| Crystal | Space group | Theory | Remark | net magnetization [μ_B/atom] |
|---|---|---|---|---|
| orthorhombic Ca1 Cu1 Ni4 Si3 | Cmcm | r2SCAN | - | 0.0 |
| hexagonal Ba1 F6 Th1 | P-6m2 | r2SCAN | - | 0.0 |
| orthorhombic potassium triniobate (KNb3O8) | Cmcm | r2SCAN+rVV10 | - | 0.0 |
| cubic potassium magnesium chloride | - | r2SCAN0 | - | 0.0 |
| 3R-silver cobalt oxide | - | PBE | - | 0.0 |
| trigonal indium sulphide | - | r2SCAN | - | 0.0 |
| rhombohedral Al1 Ba6 Ho3 O12 | R-3 | HSE06 | 4f moments left out | 0.0 |
| orthorhombic B1 Ge3 Hf1 Ta4 | Cmcm | PBE | - | 0.0 |